ZnAg4 (C2/m), Li replacing Ag (next to 8 Ag and 4 Zn), 1-in-28 replacement; r²SCAN; length of lattice vector a: 4.854 angstrom; unit-cell edge length b: 14.65 angstrom; unit-cell parameter c: 2.907 angstrom; mean dopant-site bond length (CN = 12): 2.833 angstrom; relative change in volume per atom: -0.449 %